Simulation summary

| formula | space group | method | K0 [GPa] |
|---|---|---|---|
| Ga4TeSe2S | Pm, #6 | PET-OMAD-S+D3(BJ) (machine-learned potential) | 37 |
| Hf3Co2PtGe3 | Amm2, #38 | SevenNet-l3i5 (machine-learned potential) | 170 |